crystal	space group	theory	result
C₁₂H₁₀Cl₂N₄Zn	No. 15	r2SCAN + spin-orbit coupling	valence-band spin splitting 0.00 meV; valence-band spin-splitting coefficient α 0.00 eV Å; SOC-induced conduction-band spin splitting 0.00 meV; CB spin-splitting coefficient α 0.00 eV Å
Ir1 Sn1 Te4	No. 12	r2SCAN+rVV10	C11 78.9 GPa; C12 21.7 GPa; C13 41.8 GPa; C22 120 GPa; C23 46.6 GPa; C33 80.1 GPa